## GeS$_{2}$O$_{6}$ (P2$_{1}$/c)
HSE06@PBE results
calculated smallest valence-to-conduction band gap at the same k-point: 4.871 eV

## LiSbS$_{3}$ (R3c)
PET-MAD-S 1.6 (machine-learned potential) results
elastic modulus C$_{44}$: 29.71 GPa
Poisson's ratio (Voigt–Reuss–Hill average): 0.273
polycrystalline P-wave velocity: 4.841 km/s
aggregate shear-wave velocity V$_{S}$: 2.706 km/s
Debye temperature (elastic): 329.7 K

## ordered ZnS$_{0.5}$Te$_{0.5}$ (P3m1)
revPBE results
calculated smallest valence-to-conduction band gap at the same k-point: 0.432 eV

## tungsten trisulphide (WS$_{3}$) (Cmce)
PBE results
mass density: 4.051 g/cc
average nearest-neighbor distance ⟨d$_{NN}$⟩: 2.230 angstrom
lattice parameter a: 8.305 angstrom
unit-cell parameter b: 13.44 angstrom
c-axis length: 8.227 angstrom
average first-shell bond length around the S site: 2.287 angstrom

## Sr2HgB2O6 (R-3m), -1% biaxial strain in the (0001) plane
LAK results
electron band mass: 0.40 m_e

## ZrPtS$_{2}$Se$_{2}$ (Pm)
GFN1-xTB (tight binding) results
remark: doubtful: it relaxed to a cell whose proportions differ from the given one's by over 8%
electron band mass: 0.58 m_e

## Si2GeO6 (C222), +3% biaxial strain in the (001) plane
SevenNet-0+D3(BJ) (machine-learned potential) results
strain energy per atom: 9.108 meV/atom
average in-plane stress (σ$_{xx}$ + σ$_{yy}$)/2 (tensile > 0): 3.294 GPa

## Cs$_{2}$CuScCl$_{6}$ (P$\bar{3}$m1), -1.5% equibiaxial strain in (11$\bar{2}$0)
PBEsol results
lattice strain Δd/d$_{0}$ of the (11$\bar{2}$0) planes: 1.111 %